r²SCAN run on m-phase ZrO2 (P21/c), uncompensated V_O site fraction 3.12%, lattice-matched to the (001) plane of the polar phase at 0% biaxial strain, in its own lowest-energy orientation, Zr32O62 supercell (remark: not checked against measurements) finished: ΔE relative to the polar Pca2_1 film = -37.0 meV per formula unit
HSE06 ΔSCF on r2SCAN geometries run on m-hafnium(IV) oxide, Sr_Hf–F_O, charge -1, on the O site with 3 Hf at 2.04 to 2.14 Å, atom: F with 2 Hf at 2.07 to 2.20 Å, 1 Sr at 2.30 Å and 3 O at 2.43 to 2.67 Å, part of the defect (remark: such values missed their lab check, which had only other elements) finished: F 1s core-level shift with respect to F_O in the +1 charge state = -0.75 eV
optB88-vdW//rev-vdW-DF2 run on splitting of surface-bound SiH2I2 into adsorbed SiHI2 and one hydrogen adatom on the silicon-terminated (111) face of CoSi2 precovered with 6.3 iodine atoms per square nanometer, in-plane cell area 1.12 nm² (remark: not checked against measurements; the layer rearranges into a lower form than its reference; the layer has a lower arrangement that the search missed) finished: ΔE_rxn (species adsorbed separately) = 0.10 eV
rev-vdW-DF2 run on splitting of Ti(C6H6)2* into Ti(C6H6)* + C6H6* on the mixed nitrogen/titanium-terminated TiN(100) surface (remark: this method missed its lab check; the path may rise further; only an estimate, as no saddle converged) finished: forward barrier Ea,fwd, referenced to the adsorbed reactant = 2.02 eV, apparent activation barrier, referenced to the gas-phase reactant = 1.09 eV
HSE run on HfZrO4 in P-1, Mn on Hf's site, an ordered alloy (remark: the carriers may be the host's own; a charge may not be stable; this method missed its lab check) finished: most positive stable charge state = 3 e
r2SCAN on rescaled PBEsol geometries run on Pt in Fm-3m, free-standing 0.68 nm thick (111) film, 3 atomic layers, with 7.5 H atoms/nm² adsorbed in an ordered layer on the top face (remark: this method missed its lab check on elements' work functions) finished: electron work function W, mean of the top and bottom sides = 5.76 eV
DD-r2SCAN run on rutile GeO2 in P42/mnm, Mo on Ge's site, net spin 1 μB at charge +1 and 2 μB at charge 0 (remark: such values missed their lab check) finished: full width at half maximum of the emission band at 0 K for electron capture at charge +1 = 0.65 eV, PL FWHM (0 K, hole capture, initial charge 0) = 0.64 eV
HSE06 on r2SCAN+rVV10 geometries run on P42/nmc tetragonal ZrO2, In on 6.25% of cation sites, compensating O vacancies on 1.56% of O sites, film constrained in plane to the (001) net of the polar phase, biaxially strained by 0%, own lowest-energy orientation, alloy modeled by one Zr30In2O63 SQS (remark: not checked against measurements) finished: highest occupied state relative to that of the polar Pca2_1 film (anion alignment) = -0.13 eV, conduction-band offset relative to the polar Pca21 film (anion-aligned) = 0.06 eV
r²SCAN run on near-interface Ga vacancy, Al2SiO5 on (0001) GaN, in GaN, 6.1 Å from interface 1 (GaN (0001), Ga face, against Al2SiO5), 4 N neighbours (remark: one site in one model; a metastable level in HSE06; the defect moves or rebonds away from this site; not converged with the cell's size; the same calculation in HSE06 missed its lab check) finished: +3/0 trap level above the GaN valence band edge = 0.39 eV
r2SCAN+rVV10//rev-vdW-DF2 run on reaction Rh(EtCp)(CO)2* → Rh(CO)2* + (EtCp)* on Rh(111) precovered with 1.3 (EtCp) per nm², in-plane cell area 1.57 nm² (remark: the same calculation in rev-vdW-DF2 missed its lab check on clean surfaces' barriers; only an estimate, as no saddle converged; the slab's lower magnetic state isn't used; the clean surface's value is doubtful) finished: change in transition-state energy from the clean surface, with both energies relative to the gas = 0.58 eV
ωB97M-V//ωB97X-D3(BJ) run on gas-phase dissociation TiCl(NMe2)2⁺ → TiCl(NMe2) + NMe2⁺ (rearranged) (remark: not checked against measurements) finished: energy of dissociation at 0 K = 2.55 eV
LC-ωPBE-D3(BJ)/SMD//B3LYP-D4 run on the aqueous cleavage of the Si-O bond of Si(CH3)2(OH)-OSi(OH)3 (a cluster model of a low-k organosilicate) by two HF, 3 further explicit waters, etchant at 1 mol/L, its parts already together, associative path (remark: this method missed its lab check) finished: activation free energy at 25 °C (largest rise from the reactants or any earlier minimum) = 70.7 kJ/mol, log10 k (Eyring, per bond, k in s⁻¹, 25 °C, 1 M preassociated etchant) = 0.4